When ScTaO4 (scandium orthotantalate) [Pc, No. 7] is calculated with GGA-PBEsol (remark: doubtful), the reciprocal of the direction-averaged inverse hole effective mass is 3.617 mₑ.
When the (001) surface of AgO (argentic oxide) [P21/c, No. 14] (10.7-Å-thick slab) is calculated with GGA-PBE, the surface energy σ is 0.86 J/m2.
We ran r2SCAN+rVV10 on a (100) slab of AgIn (~7 Å thick, indexed on the ordered crystal's axes, outermost In replaced by Bi) (remark: doubtful) and found that its electronic DOS in a window of about ±0.2 eV centered on the Fermi energy is 0.354 states/eV per atom.
When ordered Zr0.5Ti0.5O2(110) surface [C2/m, No. 12] (11.0-Å-thick slab) is calculated with LDA, the E_vac − E_VBM is 7.27 eV.